4H-SiC (P63mc), Mo on C's site, 4H polytype, hexagonal (h) C site, charge +2, Mo relaxed off the site, like an interstitial beside a vacancy
functional: DFT-r2SCAN
distance r(Mo–C) to the 3rd–4th nearest C (counting atoms neighbouring Mo or its initial position): 2.40 Å
Mo–C stretching force constant for the 3rd to 4th nearest C among the neighbors of Mo and of its initial site: 3.9 eV/Å²
Mo–Si distance (4th to 5th nearest Si among the neighbors of Mo and of its initial site): 2.46 Å
longitudinal spring constant between molybdenum and its 4th through 5th nearest silicon atoms among the neighbors of its relaxed and initial positions: 7.9 eV/Å²
interatomic distance between Mo and the 6th nearest of the silicon atoms neighboring it or its starting position: 3.34 Å
stretching constant k(Mo–Si) for the 6th nearest Si among atoms neighboring Mo or its starting site: -2.6 eV/Å²